[r2SCAN+rVV10] film of trigonal ZrTe2(0001) on bcc W(110): work of separation per unit area = 1.48 J m⁻², closest atomic contact across the interface = 2.72 Å, Φ(ZrTe2) − Φ(W) = 0.0485 eV
[r2SCAN+rVV10] Pm-3n Mo3Si(100) on Pm-3m HfRu(100), fit 2: work of separation per unit area = 4.36 J m⁻², closest atomic contact across the interface = 2.30 Å, Φ(Mo3Si) − Φ(HfRu) = 0.0708 eV
[r2SCAN+rVV10] film of bcc W(100) on orthorhombic InBr(010) (remark: this method failed a lab check: work of separation): work of separation per unit area = 1.57 J m⁻²
[r2SCAN+rVV10] Pnma TiSi(001) on Pm-3m NiAl(110): work of separation per unit area = 2.83 J m⁻², closest atomic contact across the interface = 2.25 Å, Φ(TiSi) − Φ(NiAl) = -0.999 eV
[r2SCAN+rVV10] film of orthorhombic PtGe2(110) on tetragonal LaCuOSe(100), lattice match 4 (remark: this method failed a lab check: work of separation): work of separation per unit area = 0.908 J m⁻²
[r2SCAN+rVV10] film of half-Heusler YPtSb(110) on tetragonal CuInSe2(110): work of separation per unit area = 1.19 J m⁻², closest atomic contact across the interface = 2.56 Å, interface dipole = -0.971 eV
[r2SCAN+rVV10] film of tetragonal Sn(110) on cubic LaZn(110), lattice match 2: work of separation per unit area = 1.86 J m⁻², closest atomic contact across the interface = 2.70 Å, Φ(Sn) − Φ(LaZn) = 1.45 eV
[r2SCAN+rVV10] Cr(110) coating on YVO4(100) (remark: this method failed a lab check: a work of adhesion's change between two substrates): interface separation energy = 1.46 J m⁻², work of adhesion Wad (at most 2γ_metal) = 1.46 J m⁻², Young's contact angle = 122 °
[r2SCAN+rVV10] Ni(001) coating on HfSiO4(100) (remark: this method failed a lab check: a work of adhesion's change between two substrates): interface separation energy = 1.33 J m⁻², work of adhesion Wad (at most 2γ_metal) = 1.33 J m⁻², Young's contact angle = 123 °
[r2SCAN+rVV10] film of hexagonal Nb2AlC(0001) on cubic TiRu(110): work of separation per unit area = 5.23 J m⁻², closest atomic contact across the interface = 2.67 Å, Φ(Nb2AlC) − Φ(TiRu) = 0.216 eV
[r2SCAN+rVV10] film of CaCu5-type YCo5(10-10) on hexagonal Ni3N(11-21): work of separation per unit area = 3.87 J m⁻², closest atomic contact across the interface = 1.99 Å, Φ(YCo5) − Φ(Ni3N) = -0.196 eV
[r2SCAN+rVV10] film of tetragonal Ni3P(110) on cubic CsH(100) (remark: this method failed a lab check: work of separation): work of separation per unit area = 0.988 J m⁻²